## C₂H₆S₆ (space group P2₁/c, No. 14)
r2SCAN+D3(BJ) results
ρ_calc: 1.602 g/cm³
mean NN distance: 1.416 Å
lattice parameter a: 8.594 Å
lattice parameter b: 3.912 Å
c: 14.48 Å
lattice parameter β (conventional cell): 108.7 degrees

## NiAgBr6 (space group C2/m)
r2SCAN+D3(BJ) results
ρ_calc: 4.858 g/cm³
mean NN distance: 2.433 Å
lattice parameter a: 6.507 Å
lattice parameter b: 10.76 Å
c: 6.618 Å
lattice parameter β (conventional cell): 107.6 degrees

## magnesium beryllium selenide MgBe₃Se₄ (space group P-43m, No. 215)
PBEsol results
ρ_calc: 3.990 g/cm³
mean NN distance: 2.292 Å
lattice parameter a: 5.347 Å
average distance from the Be site to its 4 nearest neighbors: 2.266 Å

## RbCd₄P₂Sb (space group R-3m, No. 166)
r2SCAN results
ρ_calc: 5.415 g/cm³
mean NN distance: 2.753 Å
lattice parameter a: 4.481 Å
c: 38.03 Å
average distance from the Sb site to its 6 nearest neighbors: 2.920 Å